{"compound": "alpha-Si3N4", "space_group": "P31c", "system": "P on N's site, on the 6c site with 3 Si neighbours at a mean 1.73 Å", "method": "DD-RSH-CAM", "shortest P–N separation, defect charge +4 [Å]": 1.85, "off-center distance of the P dopant, charge state +4 [Å]": 1.93, "shortest P–N separation, defect charge +3 [Å]": 1.81, "off-center distance of the P dopant, charge state +3 [Å]": 1.08, "shortest P–N separation, defect charge +2 [Å]": 1.92, "off-center distance of the P dopant, charge state +2 [Å]": 1.00}